First-principles data

* ordered LiGaSe₁.₇₅Te₀.₂₅ (space group P3m1): PET-MAD-S 1.6 (machine-learned potential) (remark: doubtful: it includes the strain energy of another functional's geometry) enthalpy of formation -0.60 eV atom⁻¹
* NbSn₂S₆ (space group P-31m): hybrid DFT (HSE06) (remark: doubtful: it includes the strain energy of another functional's geometry) enthalpy of formation -0.56 eV atom⁻¹